Tl2NaSbS4 (#31) by r2SCAN+rVV10 -> Vzz(Sb) 4.25 ×10²¹ V/m², ηQ(Sb) 0.36, magnitude of the Sb quadrupole coupling constant 55.8 MHz, highest NQR transition frequency for Sb 16.3 MHz
GaNi7P2 (#139) by r2SCAN meta-GGA -> imaginary part of the interband dielectric function at 0.5 eV 48, imaginary part of the interband dielectric function at 0.75 eV 42, imaginary part of the interband dielectric function at 1 eV 51, imaginary part of the interband dielectric function at 1.25 eV 45, imaginary part of the interband dielectric function at 1.5 eV 31, imaginary part of the interband dielectric function at 2 eV 18
TlRh(SO4)2 (C2/m) by r2SCAN meta-GGA -> magnitude of the S quadrupole coupling constant 4.30 MHz, highest NQR transition frequency for S 2.17 MHz
MnCrNbTa (#99) by r2SCAN meta-GGA -> mean Bader atomic volume of tantalum 15.5 Å3, mean Bader atomic volume of niobium 14.9 Å3, mean Bader atomic volume of chromium 13.4 Å3, mean Bader atomic volume of manganese 14.2 Å3
Pr4Na5Ge4O16F (#82) by r2SCAN meta-GGA -> elastic shear modulus 37.6 GPa, modulus of elasticity in tension 98.7 GPa, Poisson coefficient 0.31, crystal density 4.92 g/cm^3, bulk modulus 88.4 GPa, A^U 0.10
Zr2PuN4 (#63) by r2SCAN meta-GGA -> calculated Eg 0.0 eV
Sr6As3O2 (#139) by r2SCAN+rVV10 -> real part of the dielectric constant at a wavelength of 633 nm 4.7, imaginary permittivity ε″ at 633 nm 0.84
PtTaS5 (#63) by r2SCAN+rVV10 -> density of states at the Fermi energy 0.19 per eV per atom
AlBaGeH (#156) by r2SCAN meta-GGA -> per-atom electron population of the occupied Ba(5p) states 6.0, occupied Ba 5p band centre relative to the VBM -13.12 eV, per-atom electron population of the occupied Al(3p) states 2.1, occupied Al 3p band centre relative to the VBM -3.50 eV, per-atom electron population of the occupied Ge(4s) states 1.3, occupied Ge 4s band centre relative to the VBM -7.91 eV
YPt4Al (Cmmm) by r2SCAN meta-GGA -> mean Bader charge on yttrium atoms 1.92 e, mean Bader charge on platinum atoms -1.01 e, mean Bader charge on aluminum atoms 2.13 e
Sn12GaCa3 (#123) by r2SCAN meta-GGA -> real part of the dielectric constant at a wavelength of 633 nm -34, imaginary permittivity ε″ at 633 nm 21
InCu2BaSe4 (#121) by r2SCAN+rVV10 -> enthalpy of formation -0.9 eV atom⁻¹
IrCrCl6 (#5) by r2SCAN+U+rVV10 -> hole mass mh at 15 degrees from [10−1] 2.5 m₀, mh* (∥ b) 3.5 m₀, hole mass mh at 16 degrees from [101] 3.6 m₀
Sc4GeTe3 (#139) by r2SCAN meta-GGA -> reflectance at a wavelength of 450 nm 36 %, reflectance at a wavelength of 550 nm 35 %, reflectance at a wavelength of 633 nm 35 %, reflectance at a wavelength of 650 nm 35 %
MnRuRhZn (F-43m) by r2SCAN meta-GGA -> real part of the dielectric constant at a wavelength of 633 nm -3.7, imaginary permittivity ε″ at 633 nm 26
AlMnGe (#8) by r2SCAN meta-GGA -> mean Bader charge on manganese atoms -0.14 e, mean Bader charge on aluminum atoms 1.16 e, mean Bader charge on germanium atoms -1.01 e
CdMg3RbSb3 (#25) by HSE06 hybrid DFT -> calculated Eg 1.2 eV
SnVSb (#70) by r2SCAN meta-GGA -> mean Bader atomic volume of vanadium 12.3 Å3, mean Bader atomic volume of tin 23.7 Å3, mean Bader atomic volume of antimony 25.1 Å3
C13H9FO3 (#2) by r2SCAN+rVV10 -> electron effective mass at 13° from [1−10] 3.1 m₀, electron effective mass at 9° from [110] 5.9 m₀, electron effective mass me* at 8° from the (001) normal 36 m₀
Pt2Ba3O9 (#167) by r2SCAN meta-GGA -> enthalpy of formation -1.6 eV atom⁻¹
Ga3AuBa (#107) by r2SCAN meta-GGA -> volume 23 Å³/atom
In3Sc5Ca (#193) by r2SCAN meta-GGA -> mean Bader atomic volume of calcium 14.9 Å3, mean Bader atomic volume of scandium 15.0 Å3, mean Bader atomic volume of indium 42.2 Å3
InZn4Ag3La2 (#115) by r2SCAN meta-GGA -> bare conduction-electron plasma energy Ep 4.34 eV, minimum unscreened ħω_p over polarizations 3.06 eV, lowest volume plasmon energy Ep 11.11 eV, −ε1/ε2 at 633 nm 0.50, absorptance averaged over the solar spectrum in the opaque limit 33 %, visible light transmission (VLT) through a 10 nm film 34 %
SrLaAgSe3 (Pnma) by r2SCAN+rVV10 -> volume 28 Å³/atom
Zn6RuNi5 (#65) by r2SCAN meta-GGA -> minimum nickel–zinc bond distance d_min 2.44 Å, minimum ruthenium–zinc bond distance d_min 2.52 Å
SnBeAsP (#24) by r2SCAN meta-GGA -> effective mass of holes in the a direction 0.25 m₀, mh* (∥ b) 0.37 m₀, c-axis hole effective mass 0.39 m₀
Ga5MnSc2 (#139) by r2SCAN meta-GGA -> magnetization M 0.0 μ_B/atom
RuPtYBa3O9 (#12) by r2SCAN shifted to the HSE06 gap -> calculated absorption edge offset above Eg 0.12 eV, absorption threshold for vertical transitions at α = 10 μm⁻¹ 2.10 eV, theoretical maximum power conversion efficiency of a 0.5 μm thick solar cell from direct absorption 25.6 %
Pt3Ni5 (#123) by HSE06 hybrid DFT -> calculated Eg 0.0 eV
Ag4LiF5 (#79) by r2SCAN meta-GGA -> volume 13 Å³/atom
CrSiS3 (#148) by r2SCAN meta-GGA -> antiferromagnetic-to-paramagnetic transition temperature 81 K, magnetic ordering temperature in the mean-field approximation 155 K, Weiss temperature -135 K, spin wave (SW) bandwidth WSW 29 meV, highest magnon speed 9.9 km/s, minimum magnon velocity v_min 4.4 km/s
Ir3FeY2P4 (#115) by r2SCAN meta-GGA -> crystal density 9.71 g/cm^3